Calculated properties

AlN, W_Al defect, charge state +3 by HSE06 (partly with r2SCAN force constants) + T-matrix (remark: not checked against measurements; the defect's scattering is probably a little low; a weak resonance can come from the cell's size) -> resonant frequency of phonon–defect scattering 3.4 THz
isolated neutral Ge–Ru diatomic system, lowest unrestricted SCF solution located by scalar-relativistic r2SCAN -> total spin squared ⟨S²⟩ at an interatomic distance of 1.3 Å 0.00, total spin squared ⟨S²⟩ at an interatomic distance of 1.4 Å 0.00, total spin squared ⟨S²⟩ at an interatomic distance of 1.5 Å 2.01, total spin squared ⟨S²⟩ at an interatomic distance of 1.6 Å 2.02, total spin squared ⟨S²⟩ at an interatomic distance of 1.8 Å 2.03, total spin squared ⟨S²⟩ at an interatomic distance of 2 Å 2.07
amorphous Al2O3 with a surface OH density of 7.2 nm⁻², C atom (bonded to 2 H and 2 C; C-C 1.48 to 1.52 Å) of intact adsorbed butanal, surface concentration Γ = 0.90 nm⁻² by r2SCAN ΔSCF on r2SCAN+rVV10 geometries (remark: one small patch, and a learned potential made the glass; the surface is metastable, as it has a lower form; less sure, as electrons probably drifted into a level that the hole pulls down) -> C 1s XPS binding energy referred to the vacuum level of the surface before adsorption and calibrated to a single measured peak 291.31 eV
atomic hydrogen adsorbed on iridium (111) with NH preadsorbed at 7.8 per nm², A = 1.03 nm² by rev-vdW-DF2 -> net adsorbate charge (Bader partitioning of the electron density) -0.13 e, ΔΦ (after minus before adsorption) 0.11 eV, largest harmonic frequency of the adsorbed species 2046 1/cm
In-doped 3C-SiC (F-43m, 4.5×10²⁰ cm⁻³, 0.926% of C sites substituted), neutral dopants in a periodic supercell, undoped r2SCAN lattice parameters, without SOC by DFT (r2SCAN) (remark: not checked against measurements) -> calculated doping-induced band gap change between the host-like band edges 0.076 eV
ZnGaInO4 in P2/m, No. 10, (O_i + Hf_In) complex, Ga and Zn ordered in rows, charge 0, spin 1/2, on the In site with 6 O at a mean 2.19 Å, about Cs symmetry, nucleus: O with 1 Zn at 1.98 Å and 3 In at 2.09 to 2.21 Å, 2.51 Å from the atom with the most spin, mean of 2 alike by DD-PBE0 on HSE06 geometries (remark: this charge is never the stable one) -> isotropic ¹⁷O hyperfine constant A_iso -13.8 MHz, ¹⁷O dipolar hyperfine coupling T (A∥ = a_iso + 2T) -5.01 MHz, ¹⁷O quadrupolar coupling constant CQ 1.36 MHz, N↑ − N↓ in the atom's Voronoi cell 0.028 electrons
amorphous SiO2 with a surface OH density of 4.1 nm⁻², Hf atom (in C8H20HfO4; bonded to 4 O, and to O of the surface) of reacted Hf(OEt)4 (split into C6H15HfO3 (on O) and C2H5O (on Si)), surface concentration Γ = 0.34 nm⁻² by r2SCAN+rVV10 (remark: one small patch, and a learned potential made the glass; the surface is metastable, as it has a lower form; other products may be lower) -> length of the shortest hafnium–oxygen bond 1.91 Å, d_max(Hf–O) 2.47 Å, Hf–O bond length to the surface 2.01 Å, Δz above the uppermost heavy atom of the adsorbate-free surface 0.8 Å
B-doped SiGe (F-43m, 8.7×10²⁰ cm⁻³, 3.7% of Si sites substituted), alloy with chemical order, periodic uncharged dopants, r2SCAN-optimized lattice of the undoped material, site-symmetry group -43m by DFT (r2SCAN) (remark: not checked against measurements) -> average B nearest-neighbor distance 2.163 Å, displacement of the B atom from its ideal lattice site 0.00 Å, mean undoped-host bond length at the substitution site 2.402 Å